Within r²SCAN+D4, SbSiTe₃ [No. 148] is found to have a sliding energy barrier of 1.31 meV/Å² and a sliding energy barrier (higher value if there are two interlayer gaps) of 1.31 meV/Å².

The (11-21) surface of Nb2Mn3Al [P63/mmc] was studied in r²SCAN, where its surface energy γ equals 2.34 J m⁻².

Within r²SCAN+rVV10, Sc₃Bi₂Te [No. 12] is found to have a formation enthalpy of -1.02 eV/atom.

Li₄TeO₅ [No. 2] was studied in r²SCAN, where its formation enthalpy equals -1.91 eV/atom.

B19 MoPt was studied in r²SCAN, where its bulk elastic modulus equals 297 GPa.

CdZn₃Se₄ [No. 215] was studied in a search for surface states (r²SCAN+rVV10), where its theoretical energy depth to which empty surface states extend into the bandgap equals 0.00 eV, its theoretical energy by which filled surface states extend into the bandgap equals 0.03 eV and its theoretical energy range of the band gap covered by surface states equals 0.03 eV.

Within r²SCAN+rVV10, Al₄Bi₃As [No. 121] is found to have a mass density of 5.74 g/cm^3 and an E_coh per atom of 3.32 eV/atom.

BeCdSn₂As₄ [No. 82] was studied in r²SCAN, where its average volume per atom equals 25.1 Å3/atom.

Within r²SCAN, SrRh6Si4 [P-6m2] is found to have an elongation of the Wulff shape of 1, a flatness of the Wulff polyhedron of 1.041, an area fraction of the dominant facet family in the Wulff shape of 44 %, a weighted surface energy of the Wulff shape of 1.84 J m⁻², a formation energy of a 5 nm nanoparticle of -0.704 eV/atom and a Wadell sphericity of the Wulff polyhedron of 0.97.

rock-salt strontium monoxide was studied in HSE, where its electron Fermi-surface complexity factor calculated with the HSE06 hybrid functional equals 3.5, its HSE06 electron effective mass along the lightest direction equals 0.52 m_e, its HSE06 conduction-band effective mass in the heavy-mass direction equals 0.52 m_e, its assured electron complexity factor (HSE06) equals 3.5, its assured electron density-of-states effective mass (HSE06) equals 1.19 m_e and its smallest vertical energy difference, up to 5 eV, between the electron band and the next band near the conduction band edge in HSE06 equals 4.46 eV.

Pr₃NbO₄Cl₆ [No. 176] was studied in HSE (remark: 4f levels left out), where its theoretical bandgap equals 4.50 eV.

AgMgGaTe₃ [No. 8] was studied in r²SCAN, where its r2SCAN high-frequency relative permittivity equals 7.93.